Crystal & Case & Theory & Remark & Apparent activation barrier, referenced to the gas-phase reactant [eV] \\
\hline
the reaction N2H4* → 2 NH2* on Ru(0001) precovered with 1.3 PhEt per nm² & 1.59 nm² cell, PhEt: ethylbenzene & rev-vdW-DF2 & this method missed its lab check on clean surfaces' barriers; any barrier to entering the layer is left out & -1.04 \\